DFT results

compound  symmetry  system  functional  remark  ¹⁷O principal hyperfine coupling constant (smallest in magnitude) [MHz]  principal component of A(¹⁷O) with the second-largest magnitude [MHz]  ¹⁷O principal hyperfine coupling constant (largest in magnitude) [MHz]  core-polarization contribution to the ¹⁷O isotropic hyperfine coupling constant [MHz]
wurtzite ZnO  P6_3mc  substitutional As impurity at the O site, charge +1, spin 1, about C1 symmetry, nucleus: O with 4 Zn at 1.93 to 2.00 Å, 3.26 Å from the atom with the most spin, mean of 3 alike  HSE06  -  -4.97  -5.06  -18.6  3.69
hafnon (HfSiO4)  -  H interstitial defect adjacent to a substitutional N impurity at the O site, charge -1, spin 1/2, about C1 symmetry, nucleus: O with 1 Si at 1.60 Å and 2 Hf at 2.18 to 2.22 Å, 2.18 Å from the atom with the most spin  HSE06  this charge is never the stable one  4.13  9.15  9.59  0.27
theta-Al2O3  -  Al monovacancy, charge +1, spin 1, on the Al site with 4 O at a mean 1.77 Å, about C1 symmetry, nucleus: O with 1 O at 1.32 Å and 1 Al at 2.07 Å, 6.5 Å from the atom with the most spin  HSE06  the state is in doubt  23.1  24.5  -130  42.4
α-quartz SiO2  P3_221  substitutional As impurity at the Si site adjacent to a substitutional Al impurity at the Si site, charge +1, spin 1/2, about C1 symmetry, nucleus: O with 1 Si at 1.61 Å and 1 Al at 1.70 Å, 2.72 Å from the atom with the most spin  HSE06  HSE06, which gave the structure, may spread the hole too far  4.32  4.64  -50.9  15.3
sinoite (Si2N2O)  -  silicon–oxygen divacancy, charge 0, spin 1, about C1 symmetry, nucleus: O with 2 Si at 1.61 to 1.64 Å, 5.21 Å from the atom with the most spin  HSE06  the ground state is unsure  -0.97  -1.08  -4.46  0.74
monoclinic HfO2  -  substitutional W impurity at the Hf site, charge -2, spin 1, about C1 symmetry, nucleus: O with 2 Hf at 2.01 to 2.04 Å and 1 W at 2.05 Å, 2.05 Å from the atom with the most spin  HSE06  this charge is never the stable one  -3.70  4.51  -9.99  3.73
InGaZnO4  P2/m  F interstitial defect adjacent to a F interstitial defect, Ga and Zn ordered in rows, charge -1, spin 1/2, about Cs symmetry, nucleus: O with 1 Ga at 1.97 Å and 3 In at 2.15 to 2.24 Å, 2.48 Å from the atom with the most spin, mean of 2 alike  HSE06  this charge is never the stable one  -2.06  -2.17  -24.5  6.01
c-In2O3  -  In monovacancy adjacent to a substitutional Ga impurity at the In site, charge 0, spin 1/2, on the In site with 6 O at a mean 2.19 Å and the In site with 6 O at a mean 2.19 Å, about C1 symmetry, nucleus: O with 1 O at 1.31 Å and 2 In at 2.44 to 2.47 Å, 1.31 Å from the atom with the most spin  HSE06  -  30.8  36.1  -211  67.8
cubic diamond (C)  -  O–vacancy pair, charge 0, spin 1, about C3v symmetry, nucleus: O with 3 C at 1.53 Å, part of the defect, 2.73 Å from the atom with the most spin  HSE06  -  15.8  16.9  16.9  0.70
rutile TiO2  P4_2/mnm  substitutional Cu impurity at the Ti site, charge +2, spin 5/2, about C1 symmetry, nucleus: O with 1 Cu at 1.97 Å and 2 Ti at 2.13 to 2.16 Å, 1.97 Å from the atom with the most spin, mean of 3 alike  HSE06  a lower, rearranged state exists  -3.44  12.9  -66.7  27.1
baddeleyite (ZrO2)  -  O monovacancy, charge +1, spin 1/2, on the O site with 3 Zr at a mean 2.09 Å, about C1 symmetry, nucleus: O with 3 Zr at 2.04 to 2.19 Å, 3.78 Å from the atom with the most spin  HSE06  -  -3.97  -4.36  -8.22  0.62
ordered Hf0.5Zr0.5O2  Pc  N interstitial defect, polar orthorhombic phase, Hf and Zr in alternate (001) planes, charge 0, spin 1/2, about C1 symmetry, nucleus: O with 2 Zr at 2.01 to 2.22 Å and 1 Hf at 2.14 Å, 2.53 Å from the atom with the most spin  HSE06  -  -4.93  -5.17  -19.7  3.73